First-principles data

At the r²SCAN+SOC level, Y5HfP6(010) surface (C2/m) (d_slab = 11.7 Å) (remark: doubtful: it includes the strain energy of another functional's geometry) shows a surface energy per unit area of 1.55 J/m2.